## amorphous Al2O3 with 7.2 OH per nm², bis(ethylbenzene)molybdenum adsorbed on a full inhibitor layer of (dimethylamino)trimethylsilane (bound by SiMe3(NMe2) + H* → SiC3H9* + C2H7N; 2.7 per nm²), 1.11 nm² cell
transition-state theory on rev-vdW-DF2//r²SCAN+rVV10 results
remark: not checked against measurements; crowded by its periodic images; one patch of a glass that a learned potential made; the slab has a lower form; with estimated vibrations
activation energy of non-dissociative desorption at 250 °C (Arrhenius): 0.65 eV
lg(k_des/s⁻¹), molecular desorption, T = 150 °C: 10.7
lg(k_des/s⁻¹), molecular desorption, T = 250 °C: 12.2